According to HISS, tetragonal NbGeP (P4/nmm, tetragonal) has a density of states within about 0.2 eV of the Fermi level of 0.198 states/eV per atom, a shear modulus (Hill average) of 123.5 GPa, a Young's modulus (Hill average) of 302.1 GPa, an elastic constant C11 of 343.6 GPa, an elastic constant C12 of 96.70 GPa and an elastic constant C13 of 78.53 GPa.